Computed values

Mg2Ge5ZnO8 (space group P4mm), at a pressure of 1.5 GPa / B3LYP / onset of strong absorption (10 per μm) 4.190 eV / reflectance at 589 nm 15.56 % / refractive index at 589 nm 2.303 / extinction coefficient at 589 nm 0.000 / refractive index at 193 nm 2.493 / extinction coefficient at 193 nm 1.353
CO14 (space group R-3m) / rVV10 / onset of strong absorption (10 per μm) 3.699 eV / reflectance at 589 nm 9.669 % / refractive index at 589 nm 1.903 / extinction coefficient at 589 nm 0.000 / refractive index at 193 nm 1.400 / extinction coefficient at 193 nm 1.020
ZrLi3NaSe2S2 (space group Cmm2) / r2SCAN0+SOC / onset of strong absorption (10 per μm) 5.226 eV / reflectance at 589 nm 10.42 % / refractive index at 589 nm 1.953 / extinction coefficient at 589 nm 0.000 / refractive index at 193 nm 2.395 / extinction coefficient at 193 nm 1.292
PdTeO3 (space group P21/m), +1% biaxial strain parallel to (001) / N12 / onset of strong absorption (10 per μm) 1.756 eV / reflectance at 589 nm 25.87 % / refractive index at 589 nm 2.828 / extinction coefficient at 589 nm 0.779 / refractive index at 193 nm 1.824 / extinction coefficient at 193 nm 1.491
Be2Si2BiAs3 (space group C2) / DFT-PBEsol / onset of strong absorption (10 per μm) 1.884 eV / reflectance at 589 nm 44.56 % / refractive index at 589 nm 4.827 / extinction coefficient at 589 nm 0.935 / refractive index at 193 nm 1.206 / extinction coefficient at 193 nm 2.647
Cs3SF (space group Pm-3m) / evGW@r2SCAN (remark: doubtful: the result may have an error that comes from the set-up or the analysis) / onset of strong absorption (10 per μm) 4.943 eV / reflectance at 589 nm 7.915 % / refractive index at 589 nm 1.783 / refractive index at 193 nm 1.835 / extinction coefficient at 193 nm 1.376
InAlW2O8 (space group Cm) / optB88-vdW / onset of strong absorption (10 per μm) 2.904 eV / reflectance at 589 nm 23.78 % / refractive index at 589 nm 2.898 / extinction coefficient at 589 nm 0.117 / refractive index at 193 nm 1.828 / extinction coefficient at 193 nm 0.802
MgCu2F8 (space group I422) / DFT-PBEsol / onset of strong absorption (10 per μm) 1.404 eV / reflectance at 589 nm 14.39 % / refractive index at 589 nm 1.975 / extinction coefficient at 589 nm 0.614 / refractive index at 193 nm 1.072 / extinction coefficient at 193 nm 0.023
InAlLa2O6 (space group R-3), using the La2ScAlO6 cell parameters / QSGW / onset of strong absorption (10 per μm) 7.705 eV / reflectance at 589 nm 10.21 % / refractive index at 589 nm 1.939 / extinction coefficient at 589 nm 0.000 / refractive index at 193 nm 2.254 / extinction coefficient at 193 nm 0.000
Mg2AsN3 (space group Cmc21), applied [100]–[001] shear of +1.12% / HLE17 / onset of strong absorption (10 per μm) 4.376 eV / reflectance at 589 nm 13.17 % / refractive index at 589 nm 2.139 / extinction coefficient at 589 nm 0.000 / refractive index at 193 nm 2.632 / extinction coefficient at 193 nm 0.683
Mg2PN3 (space group Cmc21), +0.75% uniaxial strain along [001] / RS-DDH / onset of strong absorption (10 per μm) 7.010 eV / reflectance at 589 nm 9.872 % / refractive index at 589 nm 1.916 / extinction coefficient at 589 nm 0.000 / refractive index at 193 nm 2.328 / extinction coefficient at 193 nm 0.002
SeO2 (space group P42/mbc), at 4.5 GPa / mBEEF / onset of strong absorption (10 per μm) 4.315 eV / reflectance at 589 nm 14.48 % / refractive index at 589 nm 2.228 / extinction coefficient at 589 nm 0.000 / refractive index at 193 nm 2.100 / extinction coefficient at 193 nm 1.411 [measured: SeO2 (P42/mbc) at ambient pressure: refractive index = 1.76 (at 589 nm)]
As4Se2S3 (space group C2/c), uniaxially strained by -3.6% along [100] / HSE06+D3(BJ) / onset of strong absorption (10 per μm) 2.092 eV / reflectance at 589 nm 33.53 % / refractive index at 589 nm 3.681 / refractive index at 193 nm 2.082 / extinction coefficient at 193 nm 1.880
cinnabar-type mercury telluride, uniaxially strained by -1.2% along [0001] / DFT-r2SCAN / onset of strong absorption (10 per μm) 1.903 eV / reflectance at 589 nm 50.31 % / refractive index at 589 nm 5.378 / extinction coefficient at 589 nm 1.615 / refractive index at 193 nm 1.090 / extinction coefficient at 193 nm 1.593 [measured: unstrained HgTe (F-43m): refractive index = 3.7]
silicon diselenide (SiSe2) (space group Ibam) / HSE06+D3 / onset of strong absorption (10 per μm) 4.256 eV / reflectance at 589 nm 14.43 % / refractive index at 589 nm 2.225 / extinction coefficient at 589 nm 0.000 / refractive index at 193 nm 2.603 / extinction coefficient at 193 nm 1.142
BNH5Br (space group Cmc21) / HSE12 / onset of strong absorption (10 per μm) 7.603 eV / reflectance at 589 nm 6.156 % / refractive index at 589 nm 1.660 / extinction coefficient at 589 nm 0.000 / refractive index at 193 nm 1.908 / extinction coefficient at 193 nm 0.000
GaAlCu2Se4 (space group I-4) / DFT-PBEsol / onset of strong absorption (10 per μm) 1.762 eV / reflectance at 589 nm 33.93 % / refractive index at 589 nm 3.329 / extinction coefficient at 589 nm 1.188 / refractive index at 193 nm 2.233 / extinction coefficient at 193 nm 2.301
KAlSe2 (space group I4/mcm), +2.4% biaxial strain in the (001) plane, other dimensions held / revTPSS / onset of strong absorption (10 per μm) 3.994 eV / reflectance at 589 nm 16.68 % / refractive index at 589 nm 2.381 / extinction coefficient at 589 nm 0.000 / refractive index at 193 nm 2.013 / extinction coefficient at 193 nm 2.019
CoRb3H6 (space group Fm-3m), +2.4% (111) biaxial strain, out-of-plane dimension fixed / DFT-r2SCAN / onset of strong absorption (10 per μm) 4.307 eV / reflectance at 589 nm 9.939 % / refractive index at 589 nm 1.921 / extinction coefficient at 589 nm 0.000 / refractive index at 193 nm 1.344 / extinction coefficient at 193 nm 0.839
GaScCl6 (space group C2) / TM / onset of strong absorption (10 per μm) 3.750 eV / reflectance at 589 nm 11.43 % / refractive index at 589 nm 2.022 / extinction coefficient at 589 nm 0.000 / refractive index at 193 nm 2.250 / extinction coefficient at 193 nm 1.070
ordered Mg0.5Cd0.5Se (space group Amm2), +1% biaxial strain parallel to (100) / DD-r2SCANH / onset of strong absorption (10 per μm) 3.985 eV / reflectance at 589 nm 14.65 % / refractive index at 589 nm 2.240 / extinction coefficient at 589 nm 0.000 / refractive index at 193 nm 2.644 / extinction coefficient at 193 nm 1.165
Ga3Al2P4Sb (space group R3m), -1.5% biaxial strain in the (11-20) plane / DFT-HSE06 / onset of strong absorption (10 per μm) 3.042 eV / reflectance at 589 nm 28.35 % / refractive index at 589 nm 3.278 / extinction coefficient at 589 nm 0.020 / refractive index at 193 nm 1.845 / extinction coefficient at 193 nm 3.002
KInC2O6 (space group R-3) / MN15 / onset of strong absorption (10 per μm) 8.651 eV / reflectance at 589 nm 4.325 % / refractive index at 589 nm 1.525 / extinction coefficient at 589 nm 0.000 / refractive index at 193 nm 1.634 / extinction coefficient at 193 nm 0.000
CH6N3O4Re (space group P-1), at a pressure of 2 GPa / r2SCAN+D3(BJ) / onset of strong absorption (10 per μm) 4.522 eV / reflectance at 589 nm 11.00 % / refractive index at 589 nm 1.992 / extinction coefficient at 589 nm 0.000 / refractive index at 193 nm 2.076 / extinction coefficient at 193 nm 0.570